Q: What does LAK give for a neutral iridium vacancy defect (next to 10 Ir and 2 W) in W-Ir compound WIr7 (space group Fm-3m, cubic) (supercell size: 32 atoms)?
A: The near-Fermi-level density of states (DOS, window half-width ≈ 0.4 eV) is 0.710 states/eV per atom.

Q: What does vdW-DF give for titanium-site bismuth in Ti6N2O (space group P-31m, trigonal) (doped with 16.7% bismuth)?
A: The near-Fermi-level density of states (DOS, window half-width ≈ 0.4 eV) is 0.535 states/eV per atom.

Q: What does SOGGA give for the Mo-Pt-Ni compound MoPtNi2 (space group I4/mmm, tetragonal)?
A: The near-Fermi-level density of states (DOS, window half-width ≈ 0.4 eV) is 0.835 states/eV per atom.

Task: estimate the PBEsol result for Mo (space group Im-3m, cubic).
Answer: near-Fermi-level density of states (DOS, window half-width ≈ 0.4 eV) 0.637 states/eV per atom

Task: estimate the PBEsol result for zinc-site silver (site 1 of 4) in Ti-Nb-Zn compound Ti3NbZn8 (space group P3m1, trigonal) (sublattice concentration 1/24).
Answer: near-Fermi-level density of states (DOS, window half-width ≈ 0.4 eV) 0.798 states/eV per atom, spin polarisation near the Fermi level -8.86 %, total spin moment ms of the cell 9.735 μB and largest single-site spin moment (m_max) 1.056 μB

Task: estimate the r²SCAN result for CdMgSSe (space group P4/mmm, tetragonal).
Answer: near-Fermi-level density of states (DOS, window half-width ≈ 0.4 eV) 0.083 states/eV per atom

Q: What does HSE06 give for rhombohedral BiBaO3?
A: The near-Fermi-level density of states (DOS, window half-width ≈ 0.4 eV) is 0.004 states/eV per atom.

Task: estimate the MVS result for YRhGe (yttrium rhodium germanide) (space group Pnma, orthorhombic).
Answer: near-Fermi-level density of states (DOS, window half-width ≈ 0.4 eV) 0.508 states/eV per atom

Q: What does HSE06 give for gallium-site silicon in W-Ni-Ga compound WNi6Ga (space group P4/mmm, tetragonal) (sublattice concentration 1/4)?
A: The near-Fermi-level density of states (DOS, window half-width ≈ 0.4 eV) is 0.528 states/eV per atom.

Q: What does r2SCAN-L give for manganese-site chromium in Ti-V-W-Mn compound TiVWMn (space group F-43m, cubic) (sublattice concentration 1/8)?
A: The near-Fermi-level density of states (DOS, window half-width ≈ 0.4 eV) is 1.167 states/eV per atom.

Task: estimate the r2SCAN+rVV10 result for a neutral B interstitial in Zr3N (space group R-3c) (32-atom cell).
Answer: near-Fermi-level density of states (DOS, window half-width ≈ 0.4 eV) 0.693 states/eV per atom

Q: What does r2SCAN+rVV10 give for gold-site cadmium in AuZnGe (gold zinc germanide) (space group F-43m, cubic) (sublattice concentration 1/8)?
A: The near-Fermi-level density of states (DOS, window half-width ≈ 0.4 eV) is 0.269 states/eV per atom.

Task: estimate the AM05 result for platinum-site nickel in Y-Pt-Au-Zn compound Y3Pt2AuZn3 (space group P31m, trigonal) (sublattice concentration 1/6).
Answer: near-Fermi-level density of states (DOS, window half-width ≈ 0.4 eV) 0.657 states/eV per atom

Q: What does HSE06 give for silver-site cadmium (site 3 of 3) in Ag-Cu compound Ag3Cu (space group P4/nmm, tetragonal) (sublattice concentration 1/24)?
A: The near-Fermi-level density of states (DOS, window half-width ≈ 0.4 eV) is 0.254 states/eV per atom.

Task: estimate the vdW-DF3-opt1 result for Zr3W3Al2C4 (zirconium tungsten aluminum carbide) (space group P-3m1, trigonal).
Answer: near-Fermi-level density of states (DOS, window half-width ≈ 0.4 eV) 0.385 states/eV per atom

Q: What does OFR2 give for the Ta-V-Mo-Os compound TaV3Mo2Os2 (space group Pn-3m, cubic)?
A: The near-Fermi-level density of states (DOS, window half-width ≈ 0.4 eV) is 0.540 states/eV per atom.

Task: estimate the PBEsol result for aluminum-site iron (3-fold site) in D011 Al3Ni (doped with 4.17% iron).
Answer: near-Fermi-level density of states (DOS, window half-width ≈ 0.4 eV) 0.368 states/eV per atom, spin polarisation near the Fermi level -9.81 %, total spin moment ms of the cell 1.589 μB and largest single-site spin moment (m_max) 1.696 μB

Task: estimate the BLYP result for a neutral oxygen vacancy defect in BaSr2InO (barium strontium indium oxide) (space group P4/mmm, tetragonal) (supercell size: 30 atoms).
Answer: near-Fermi-level density of states (DOS, window half-width ≈ 0.4 eV) 0.721 states/eV per atom

Task: estimate the LDA result for a neutral Li interstitial in Si5C3 (space group P3m1) (32-atom cell).
Answer: near-Fermi-level density of states (DOS, window half-width ≈ 0.4 eV) 0.150 states/eV per atom

Task: estimate the r2SCAN+SOC result for neutral interstitial copper in Y-Cu-In-Ga compound Y2Cu3InGa4 (space group P-4m2, tetragonal) (supercell size: 30 atoms).
Answer: near-Fermi-level density of states (DOS, window half-width ≈ 0.4 eV) 0.310 states/eV per atom

Q: What does PBEsol give for a neutral zinc vacancy defect in Ba-Ca-Zn-In compound BaCaZnIn (space group F-43m, cubic) (supercell size: 32 atoms)?
A: The near-Fermi-level density of states (DOS, window half-width ≈ 0.4 eV) is 0.744 states/eV per atom.

Q: What does HSE06 give for aluminum-site tin (5-fold site) in Ba-In-Al compound Ba2In5Al3 (space group C222, orthorhombic) (sublattice concentration 1/9)?
A: The near-Fermi-level density of states (DOS, window half-width ≈ 0.4 eV) is 0.248 states/eV per atom.

Q: What does PBEsol give for the Y-Ir-Pd-Ga compound Y2IrPd3Ga4 (space group P-4m2, tetragonal)?
A: The near-Fermi-level density of states (DOS, window half-width ≈ 0.4 eV) is 0.537 states/eV per atom.

Q: What does r2SCAN+rVV10 give for a neutral ruthenium vacancy defect in RuAsO4 (space group I4_1md, tetragonal) (supercell size: 24 atoms)?
A: The near-Fermi-level density of states (DOS, window half-width ≈ 0.4 eV) is 0.368 states/eV per atom.